Calculated properties

1. reaction Rh(cod)(Cp)* + O* → Rh(cyclo[CH2CH2CHCHCH2CHCHCH])(Cp)* + OH* on Rh(211), cod: 1,5-cyclooctadiene: harmonic transition-state theory on rev-vdW-DF2 (remark: this method missed its lab check on barriers) log10 k_fwd (s⁻¹ per site, unit coverages) at 200 °C 1.2, log10 k_fwd (s⁻¹ per site, unit coverages) at 300 °C 3.2, log10 k_fwd (s⁻¹ per site, unit coverages) at 400 °C 4.7, log10(k_rev/s⁻¹) at 300 °C, per site at unit coverages -8.3
2. N2(a) → 2 N(a) over Ru(0001) predosed with O to 11.8 atoms/nm², 1.02 nm² cell: harmonic transition-state theory on r2SCAN+rVV10//rev-vdW-DF2 (remark: the same calculation in rev-vdW-DF2 missed its lab check on clean surfaces' barriers) log10 of the forward rate coefficient in s⁻¹ at 200 °C -21.8, log10 of the forward rate coefficient in s⁻¹ at 300 °C -16.0, log10 of the forward rate coefficient in s⁻¹ at 400 °C -11.9, log10(k_rev/s⁻¹) at 300 °C, per site at unit coverages -5.8, base-10 logarithm of the reaction probability per incident gas molecule at 300 °C, if not blocked by the layer -28.2
3. bond scission of adsorbed AlH2F that gives AlH2* and F* on tungsten (110): harmonic transition-state theory on optB88-vdW//rev-vdW-DF2 (remark: the same calculation in rev-vdW-DF2 missed its lab check on barriers) log10 of the forward rate coefficient in s⁻¹ at 200 °C 0.5, log10 of the forward rate coefficient in s⁻¹ at 300 °C 2.6, log10 of the forward rate coefficient in s⁻¹ at 400 °C 4.1, log10(k_rev/s⁻¹) at 300 °C, per site at unit coverages 10.8, log10 of the fraction of gas-phase collisions with the surface that lead to reaction at 300 °C 0.0
4. reaction Ti(N(CH3)2)Cl2* → TiCl2* + N(CH3)2* on Si-terminated C54-TiSi2(111): harmonic transition-state theory on r2SCAN+rVV10//rev-vdW-DF2 (remark: the same calculation in rev-vdW-DF2 missed its lab check on barriers) log10 of the forward rate coefficient in s⁻¹ at 200 °C 8.1, log10 of the forward rate coefficient in s⁻¹ at 300 °C 8.8, log10 of the forward rate coefficient in s⁻¹ at 400 °C 9.4, log10(k_rev/s⁻¹) at 300 °C, per site at unit coverages 9.7
5. bond scission of adsorbed SiH2N(CH3)2 that gives SiHN(CH3)2* and H* on molybdenum (321): harmonic transition-state theory on optB88-vdW//rev-vdW-DF2 (remark: the same calculation in rev-vdW-DF2 missed its lab check on barriers) log10 of the forward rate coefficient in s⁻¹ at 200 °C 12.4, log10 of the forward rate coefficient in s⁻¹ at 300 °C 12.5, log10 of the forward rate coefficient in s⁻¹ at 400 °C 12.7, log10(k_rev/s⁻¹) at 300 °C, per site at unit coverages 7.6
6. loss of one H atom from adsorbed SiH3F to the surface, forming SiH2F* and H*, on Si-terminated MoSi2(112) in the tetragonal phase: harmonic transition-state theory on rev-vdW-DF2 (remark: this method missed its lab check on barriers) log10 of the forward rate coefficient in s⁻¹ at 200 °C 8.9, log10 of the forward rate coefficient in s⁻¹ at 300 °C 9.3, log10 of the forward rate coefficient in s⁻¹ at 400 °C 9.6, log10(k_rev/s⁻¹) at 300 °C, per site at unit coverages 1.2, log10 of the fraction of gas-phase collisions with the surface that lead to reaction at 300 °C -3.2
7. AlClF2(a) → AlClF(a) + F(a) on CoAl(110)-Al/Co: harmonic transition-state theory on r2SCAN+rVV10//rev-vdW-DF2 (remark: the same calculation in rev-vdW-DF2 missed its lab check on barriers; the slab's lower magnetic state isn't used) log10 of the forward rate coefficient in s⁻¹ at 200 °C 5.0, log10 of the forward rate coefficient in s⁻¹ at 300 °C 6.4, log10 of the forward rate coefficient in s⁻¹ at 400 °C 7.4, log10(k_rev/s⁻¹) at 300 °C, per site at unit coverages 10.2, log10 of the fraction of gas-phase collisions with the surface that lead to reaction at 300 °C 0.0
8. the reaction SiH2OC(CH3)(CHC(CH3)(O))* → SiHOC(CH3)(CHC(CH3)(O))* + H* on Si-terminated NiSi2(111): harmonic transition-state theory on optB88-vdW//rev-vdW-DF2 (remark: the same calculation in rev-vdW-DF2 missed its lab check on barriers) log10 of the forward rate coefficient in s⁻¹ at 200 °C 6.8, log10 of the forward rate coefficient in s⁻¹ at 300 °C 7.8, log10 of the forward rate coefficient in s⁻¹ at 400 °C 8.6, log10(k_rev/s⁻¹) at 300 °C, per site at unit coverages 6.8
9. TiSi(210) surface reaction CH2N* → CH2* + N* (Si-terminated slab, cell edges b < c < a): harmonic transition-state theory on optB88-vdW//rev-vdW-DF2 (remark: the same calculation in rev-vdW-DF2 missed its lab check on barriers) log10 of the forward rate coefficient in s⁻¹ at 200 °C -2.6, log10 of the forward rate coefficient in s⁻¹ at 300 °C 0.2, log10 of the forward rate coefficient in s⁻¹ at 400 °C 2.1, log10(k_rev/s⁻¹) at 300 °C, per site at unit coverages -4.0
10. PtF6* + H* → PtF5* + HF* on the Si-terminated PtSi(011) surface (b < a < c): harmonic transition-state theory on optB88-vdW//rev-vdW-DF2 (remark: the same calculation in rev-vdW-DF2 missed its lab check on barriers; the path may rise further; only an estimate, as no saddle converged; further bonds break past the saddle) log10 k_fwd (s⁻¹ per site, unit coverages) at 200 °C 2.3, log10 k_fwd (s⁻¹ per site, unit coverages) at 300 °C 4.2, log10 k_fwd (s⁻¹ per site, unit coverages) at 400 °C 5.5, log10(k_rev/s⁻¹) at 300 °C, per site at unit coverages 0.0
11. CH3CH(CH3)CH(CH3)CH3(a) → CH3CH(CH3)C(CH3)CH3(a) + H(a) on the (110) face of CsCl-prototype RuSi terminated by both Ru and Si: harmonic transition-state theory on r2SCAN+rVV10//rev-vdW-DF2 (remark: the same calculation in rev-vdW-DF2 missed its lab check on barriers; the barrier may be too low, as DFT didn't follow the whole path) log10 of the forward rate coefficient in s⁻¹ at 200 °C -2.0, log10 of the forward rate coefficient in s⁻¹ at 300 °C 0.5, log10 of the forward rate coefficient in s⁻¹ at 400 °C 2.2, log10(k_rev/s⁻¹) at 300 °C, per site at unit coverages 6.5, log10 of the fraction of gas-phase collisions with the surface that lead to reaction at 300 °C -9.9
12. the reaction Ir(acac)3* → Ir(CH3C(O)CC(CH3)O)(acac)2* + H* on Ir(111) precovered with 1.9 acac per nm², 1.61 nm² cell, acac: acetylacetonate: harmonic transition-state theory on rev-vdW-DF2 (remark: this method missed its lab check on clean surfaces' barriers; the barrier may be too high, as the path starts above the reactants' lowest state; may be too fast, as any rise to the separated fragments isn't counted) log10 of the forward rate coefficient in s⁻¹ at 200 °C 2.3, log10 of the forward rate coefficient in s⁻¹ at 300 °C 3.6, log10 of the forward rate coefficient in s⁻¹ at 400 °C 4.5
13. dissociation of BH2OCH(CH2N(CH3)2)(CH3)* into BHOCH(CH2N(CH3)2)(CH3)* and H* on Cu(111): harmonic transition-state theory on rev-vdW-DF2 (remark: this method missed its lab check on barriers) log10 of the forward rate coefficient in s⁻¹ at 200 °C 10.6, log10 of the forward rate coefficient in s⁻¹ at 300 °C 11.1, log10 of the forward rate coefficient in s⁻¹ at 400 °C 11.4, log10(k_rev/s⁻¹) at 300 °C, per site at unit coverages 10.6, log10 of the fraction of gas-phase collisions with the surface that lead to reaction at 300 °C -1.1
14. the reaction AlCpCl* → Al(Cp)* + Cl* on Al/Rh-terminated RhAl(110): harmonic transition-state theory on rev-vdW-DF2 (remark: this method missed its lab check on barriers) log10 of the forward rate coefficient in s⁻¹ at 200 °C 6.8, log10 of the forward rate coefficient in s⁻¹ at 300 °C 8.1, log10 of the forward rate coefficient in s⁻¹ at 400 °C 9.0, log10(k_rev/s⁻¹) at 300 °C, per site at unit coverages 8.7
15. splitting of adsorbed Al(CH3)2Cl into adsorbed Al(CH3)2 and one chlorine adatom on the Al-terminated (001) face of theta-phase CuAl2 precovered with copper at an areal density of 21.9 atoms/nm², 1.46 nm² cell: harmonic transition-state theory on RPBE//rev-vdW-DF2 (remark: the surface itself rearranges; the layer rearranges into a lower form than its reference; an adsorbed state may be short-lived; it may split as it lands; the layer has a lower arrangement that the search missed; the barrier may be too high, as the path starts above the reactants' lowest state; counts from the reactant's rearranged layer; the top may be too high, as its layer is in a higher form than the reactant's; the layer is metastable) log10 of the forward rate coefficient in s⁻¹ at 200 °C 1.4, log10 of the forward rate coefficient in s⁻¹ at 300 °C 3.5, log10 of the forward rate coefficient in s⁻¹ at 400 °C 4.9
16. Ti(NH2)I2(a) → Ti(NH)I2(a) + H(a) on TiN(100)-N/Ti: harmonic transition-state theory on RPBE//rev-vdW-DF2 log10 of the forward rate coefficient in s⁻¹ at 200 °C 3.4, log10 of the forward rate coefficient in s⁻¹ at 300 °C 5.1, log10 of the forward rate coefficient in s⁻¹ at 400 °C 6.2, log10(k_rev/s⁻¹) at 300 °C, per site at unit coverages 6.5